amorphous indium gallium zinc oxide with an atomic ratio of In:Ga:Zn = 2:1:1, In atom (bonded to 5 O at 2.08 to 2.18 Å), defect-free, quenched sample 3 by r²SCAN (remark: such values missed their lab check, which had only other elements; a learned potential made the glass) => ¹¹⁵In quadrupole coupling C_Q (eQV_zz/h) -146 MHz, η<sub>Q</sub> 0.36
the gas-phase reaction SeI2 + NH3 → SeI(NH2) + HI by PBE0-D3(BJ) => absolute wavenumber of the transition state's imaginary normal mode 358 1/cm, TS N-H bond distance (cleaving bond) 1.480 Å, TS Se-I bond distance (cleaving bond) 3.616 Å, transition-state I-H bond length (bond being formed) 1.770 Å, transition-state Se-N bond length (bond being formed) 1.861 Å
the reactant complex of the gas-phase ligand exchange YCl3 + Al(CH3)3 → Y(CH3)Cl2 + Al(CH3)2Cl, singlet by ωB97X-D3(BJ) => Y–Cl distance (bond broken in the reaction) 2.45 Å, MBO(Y–Cl) for the bond broken during the reaction 0.98, Al–C distance (bond broken in the reaction) 1.99 Å, MBO(Al–C) for the bond broken during the reaction 0.90, Y–C distance (bond formed in the reaction) 2.60 Å, Y-C Mayer bond order (bond formed by the reaction) 0.38
Ru (0001), bare, reaction MoCl5 → MoCl5* (between the inhibitors) at a full inhibitor layer of acetylacetone (enol) (bound by Hacac → C5H7O2* + ½ H2; 2.5 per nm²), 1.57 nm² cell by r2SCAN+rVV10 (remark: not checked against measurements; the inhibitors move aside, over an unknown barrier; the top may be a constrained point on the way into the layer) => saddle-point energy relative to the isolated reactants -1.48 eV